* clean C54-TiSi2(001), surface Ti atom (bonded to 8 Si, and to N of the adsorbate; 0.2 Å above the adsorbate-free surface's top heavy atom; one of 2 alike) beside intact adsorbed Hf(NEtMe)4, coverage 0.64 per nm²: r2SCAN on r2SCAN+rVV10 geometries (remark: the thin slab distorts; the surface is metastable, as it has a lower form) Bader charge of Ti (ground state) 1.40 e, Bader charge of Ti (with the core hole, counting its charge) 0.99 e
* hydroxylated anatase TiO2(001), with 4.7 terminal OH per nm², surface Ti atom (bonded to 6 O; 1.5 Å below the adsorbate-free surface's top heavy atom; Ti-O 1.83 to 2.18 Å) beside intact adsorbed ZrCl4, coverage 0.78 per nm²: r2SCAN on r2SCAN+rVV10 geometries (remark: the real surface's full reconstruction is left out) Bader charge of Ti (ground state) 2.32 e
* amorphous HfO2 with a surface OH density of 6.7 nm⁻², Ti atom (bonded to 4 O, and to 2 O of the surface) of intact adsorbed Ti(OMe)4, coverage 0.84 per nm²: r2SCAN on r2SCAN+rVV10 geometries (remark: one small patch, and a learned potential made the glass; a bond of the surface opens) Bader charge of Ti (ground state) 2.31 e
* MIM structure with a monoclinic HfO2(010) dielectric, TiN(001) electrodes and 7.5 × 10¹⁴ cm⁻² of excess O, Ti atom (bonded to 3 O at 1.92 to 2.19 Å and 3 N at 2.12 to 2.25 Å; bonded to the added O; 0.4 Å outside the electrode's outer plane) at O on N's site (0.3 Å into the electrode from the electrode's outer plane) in a stack: r2SCAN (remark: one small model of the interface) Bader charge of Ti (ground state) 2.13 e
* cubic niobium metal (Im-3m, cubic), substitutional titanium, 108-site supercell: r2SCAN Bader charge of Ti 0.97 e, shortest Ti-Nb distance 2.87 Å, displacement of Ti off the lattice site 0.00 Å, coordination number of Ti 8, relaxation volume -1.0 Å³, isotropic value of the elastic dipole tensor -1.1 eV
* pristine TiN(100), surface Ti atom (bonded to 5 N, and to Si of the adsorbate; level with the adsorbate-free surface's top heavy atom) beside the adsorbed product of the step SiH2I2 → SiH2I* + I*, coverage 0.86 per nm²: r2SCAN on r2SCAN+rVV10 geometries (remark: the program warned about the relaxation's electronic state; the product may have lower forms) Bader charge of Ti (ground state) 1.81 e, Bader charge of Ti (with the core hole, counting its charge) 1.42 e
* amorphous SiO2 between TiN(001) electrodes with 1.7 more O per nm², Ti atom (bonded to 5 N at 2.11 to 2.16 Å and 1 Si at 2.78 Å; 1.9 Å from the defect's centre; in the electrode's outer plane) at an O vacancy (1.9 Å into the amorphous SiO2 from the electrode's outer plane) in a stack: r2SCAN (remark: one small model of the interface) Bader charge of Ti (ground state) 1.85 e
* o-Hf0.5Zr0.5O2 layer with TiN(111) contacts on both sides and a surplus of 5.6 O atoms per nm², Ti atom (bonded to 3 N at 1.99 to 2.08 Å, 2 O at 2.17 to 2.27 Å and 1 Cl at 2.45 Å; bonded to the added Cl; in the electrode's outer plane that the polarization points towards) at interstitial Cl (1.5 Å into the orthorhombic Hf0.5Zr0.5O2 from the electrode's outer plane that the polarization points towards) in a stack: r2SCAN (remark: one small model of the interface; the oxide has a head-to-head domain wall; includes a wider rearrangement of the stack; atoms move off their sites) Bader charge of Ti (ground state) 1.65 e